Q: What does GAM give for tetragonal intermetallic CrIr (P4/mmm) (remark: doubtful: a missing or small moment may come from starting with too little spin, or none)?
A: The elastic stiffness c13 is 195.5 GPa, the elastic stiffness c33 is 461.7 GPa and the elastic stiffness c44 is 264.7 GPa.

Task: estimate the HISS result for TaPd2Cu (I4/mmm).
Answer: elastic stiffness c13 173.7 GPa, elastic stiffness c33 343.9 GPa, elastic stiffness c44 108.7 GPa and Poisson's ratio (Voigt–Reuss–Hill average) 0.339

In experiments on CoNi3 (Fm-3m), the ordered moment is 1.9 μB (for Co, neutron diffraction).
Task: estimate the DFT (r2SCAN) result for tetragonal intermetallic CoNi₃ (P4/nmm).
Answer: elastic stiffness c13 168.8 GPa, elastic stiffness c33 310.9 GPa, elastic stiffness c44 147.5 GPa, maximum local spin moment 1.941 Bohr magnetons, Poisson's ratio (Voigt–Reuss–Hill average) 0.286 and longitudinal sound velocity vl (polycrystalline) 6.274 km s⁻¹

Task: estimate the HSEsol result for tetragonal intermetallic VFeGa (I4mm).
Answer: elastic stiffness c13 172.0 GPa, elastic stiffness c33 284.4 GPa, elastic stiffness c44 63.76 GPa, Poisson's ratio (Voigt–Reuss–Hill average) 0.320, longitudinal sound velocity vl (polycrystalline) 6.463 km s⁻¹ and transverse acoustic velocity vT in polycrystalline form 3.326 km s⁻¹